Computed values

trigonal ScTi<sub>3</sub>Fe<sub>8</sub> (space group P3m1), double counting: fixed, kelvin: 600 / PBEsol+DMFT at 600 K with a fixed double counting / DMFT magnetic-ion character of the band-edge states (lesser of the two edge values, 0 if there is no gap or a broad band defines it) 0.0 %
Mn4CuGe3O (space group P6322) / r²SCAN / largest atomic magnetic moment 3.67 μ_B / J<sub>s</sub> 0.80 T / spin polarization ratio at the Fermi energy (absolute value) 4 % / energetic preference for ferromagnetism over the lowest-lying alternative ordering -40.4 meV per magnetic atom
LiMn2AgN (space group P4/mmm, no. 123) / r²SCAN / cell volume per atom 13 Å3/atom
rhombohedral NaInSe<sub>2</sub> (space group R-3m) / a fit to the RPA's screening (on r²SCAN's bands) / screening wave vector 1.19 Å⁻¹
La3NbSb5 (space group P63/mcm) / r²SCAN+rVV10 / magnetic moment per atom 0.0 μ_B/atom
monoclinic AgBi<sub>3</sub>S<sub>5</sub> (space group C2/m) / r²SCAN+rVV10 / E<sub>f</sub> -0.4 eV/atom; vs expt.: formation enthalpy = -323.4 kJ/mol (298 K, EMF)
cubic TaMnFe<sub>2</sub> (space group Fm-3m) / r²SCAN / cell volume per atom 13 Å3/atom
LiBH4 (space group F-43m) / r²SCAN+D4 / E<sub>f</sub> -0.3 eV/atom; vs expt.: LiBH4 (Pnma): formation enthalpy = -190.46 kJ/mol (single crystal, 298.15 K, solution calorimetry)
tetragonal Sr<sub>2</sub>LuTaO<sub>6</sub> (space group I4/m) / HSE06 / calculated smallest direct band-gap energy E<sub>g</sub>,dir 5.49 eV
KMnO2 (space group C2/m, no. 12) / r²SCAN+U+rVV10 / calculated smallest direct band-gap energy E<sub>g</sub>,dir 2.48 eV
hexagonal Cs<sub>3</sub>HgCd<sub>2</sub>As<sub>3</sub> (space group P-62m) / HSEsol / magnetic moment per atom 0.0 μ_B/atom
orthorhombic LiSc<sub>2</sub>CoC<sub>4</sub> (space group Immm) / r²SCAN / E<sub>f</sub> -0.3 eV/atom